According to GGA-PBEsol, BiAgF4 (P4/mmm) has a bulk modulus B of 80 GPa.
At the HSE06 hybrid DFT level, Zn2PCl (I-42d) shows a formation energy from the elements of -0.63 eV per atom.
At the HSE06 hybrid DFT level, a neutral Ga interstitial (Ga_i) in GaCrInF6 (C2) (27-atom cell, from the pure elements) shows a defect formation enthalpy ΔHf of 1.96 eV.
At the SevenNet-l3i5 (machine-learned potential) level, Sn replacing Si (Sn_Si) (5-fold site) in ZnAu4Sr2Si3 (C222) (1 in 9) shows a ΔE_sub of -0.08 eV.